{"compound": "zincblende boron monoarsenide", "system": "interstitial tungsten atom, 1 × 10²⁰ neutral defects per cubic centimeter", "method": "PBEsol (partly with r²SCAN force constants) + T-matrix and Boltzmann transport", "remark": "the same calculation in r2SCAN missed its lab check; from a small supercell, whose images affect the defect strongly; the force constants are rough", "κ_L (300 K, boundary MFP 20 nm) [W/m·K]": 12.7, "κ_L (300 K, boundary MFP 100 nm) [W/m·K]": 23.5, "κ_L (300 K, boundary MFP 1000 nm) [W/m·K]": 35.5}
{"compound": "IGZO", "space_group": "R3m, no. 160", "system": "silicon-for-oxygen substitution, site: O, ordered, coordinated by 1 Zn + 3 In, charge +4, Si relaxed off the lattice site, akin to an interstitial adjacent to a vacancy, no free-carrier scattering, 1e20 defects/cm³", "method": "PBEsol (partly with r²SCAN force constants) + T-matrix and Boltzmann transport", "remark": "the same calculation in r2SCAN missed its lab check on dopants that give free carriers; the defect's scattering is probably a little low; the real, disordered material conducts heat much less well; rough, as an atom is too loosely held to be harmonic", "κ_L (⊥ c, 300 K) [W/m·K]": 11.5, "κ_L ∥ c at 300 K [W/m·K]": 9.13}
{"compound": "zincblende aluminum monophosphide", "space_group": "F-43m, no. 216", "system": "interstitial hydrogen atom, N_defect = 1e20 cm^-3, charge state -1, free-carrier scattering omitted", "method": "PBEsol (partly with r²SCAN force constants) + T-matrix and Boltzmann transport", "remark": "the same calculation in r2SCAN missed its lab check on dopants that give free carriers; the defect's scattering is probably a little low; rough, as an atom is too loosely held to be harmonic", "lattice thermal conductivity κ_L at 300 K with the defect modeled as a massless force-constant perturbation [W/m·K]": 37.9}
{"compound": "α-gallium sesquioxide", "system": "magnesium-for-gallium substitution, N_defect = 1e20 cm^-3, charge state +1, free-carrier scattering omitted", "method": "PBEsol (partly with r²SCAN force constants) + T-matrix and Boltzmann transport", "remark": "the same calculation in r2SCAN missed its lab check on dopants that give free carriers; the defect's scattering is probably a little low", "κ_L (⊥ c, 300 K) [W/m·K]": 12.9, "κ_L ∥ c at 300 K [W/m·K]": 13.5}
{"compound": "zincblende Ge0.5Si0.5", "space_group": "F-43m, no. 216", "system": "chromium-for-germanium substitution, modeled as ordered, net defect charge -1 e, N↑ − N↓ = 3, scattering by free carriers omitted", "method": "PBEsol (partly with r²SCAN force constants) + T-matrix and Boltzmann transport", "remark": "the same calculation in r2SCAN missed its lab check on dopants that give free carriers; leaves out scattering by the defect's spin or reorientation; rough, as its electronic state depends on the k-points; the real, disordered material conducts heat much less well", "lattice thermal conductivity at 300 K for a defect concentration of 1 × 10¹⁷ cm⁻³ [W/m·K]": 106, "lattice thermal conductivity at 300 K for a defect concentration of 1 × 10¹⁸ cm⁻³ [W/m·K]": 94.5, "lattice thermal conductivity κ_l (300 K, 1e19 defects/cm³) [W/m·K]": 62.3, "lattice heat conductivity for 1 × 10²⁰ defects per cubic centimetre at 300 K [W/m·K]": 23.8, "phonon heat conductivity for 1 × 10²¹ defects per cubic centimeter at 300 K [W/m·K]": 6.59}
{"compound": "monoclinic hafnium(IV) oxide", "space_group": "P21/c, no. 14", "system": "arsenic-for-oxygen substitution, 3-fold O site, q = +5, relaxed to an off-site As_i–V_O-like geometry, no phonon–carrier scattering, defect density 1e20 cm⁻³, isotropic average", "method": "PBEsol (partly with r²SCAN force constants) + T-matrix and Boltzmann transport", "remark": "the same calculation in r2SCAN missed its lab check on dopants that give free carriers; the defect's scattering is probably a little low; the host's anharmonic force constants fit less well than usual", "lattice thermal conductivity at 300 K with defect scattering from force-constant changes only [W/m·K]": 8.46}
{"compound": "magnesium monoxide", "space_group": "Fm-3m, no. 225", "system": "vanadium-for-magnesium substitution, 1 × 10^20 defects per cm^3, each with charge +1 and 2 unpaired electrons, no phonon scattering by free carriers", "method": "PBEsol (partly with r²SCAN force constants) + T-matrix and Boltzmann transport", "remark": "the same calculation in r2SCAN missed its lab check on dopants that give free carriers; the defect's scattering is probably a little low; leaves out scattering by the defect's spin or reorientation; sensitive to a small gap between the defect's levels", "lattice thermal conductivity at 300 K with defect scattering from force-constant changes only [W/m·K]": 50.3}
{"compound": "diamond-cubic germanium", "space_group": "Fd-3m, no. 227", "system": "substitutional sodium, relaxed off-site Na, interstitial–vacancy-like configuration, defect charge -3, excluding scattering by free electrons and holes", "method": "HSE06 (partly with r²SCAN force constants) + T-matrix and Boltzmann transport", "remark": "the same calculation in r2SCAN missed its lab check on dopants that give free carriers; from a small supercell, whose images affect the defect strongly; rough, as an atom is too loosely held to be harmonic", "lattice thermal conductivity at 300 K for a defect concentration of 1 × 10¹⁷ cm⁻³ [W/m·K]": 66.2, "lattice thermal conductivity at 300 K for a defect concentration of 1 × 10¹⁸ cm⁻³ [W/m·K]": 64.2, "lattice thermal conductivity κ_l (300 K, 1e19 defects/cm³) [W/m·K]": 52.3, "lattice heat conductivity for 1 × 10²⁰ defects per cubic centimetre at 300 K [W/m·K]": 26.2}